formula	space group	system	functional	result
Au1 Fe1 Ga2 Rh4	P4/mmm, tetragonal	neutral antisite Fe on the Ga sublattice (next to 4 Fe and 8 Rh), relative to the pure elements, supercell of 32 atoms	MACE-MPA-0 (machine-learned potential)	ΔEf 1.58 eV
Co2PtNi	P4/mmm	-	r2SCAN	density of electronic states g(E) within roughly 0.4 eV on either side of the Fermi level 0.796 states/eV per atom; electron spin polarization in an energy window around EF -65.70 %; highest spin moment of any atom 2.096 μ_B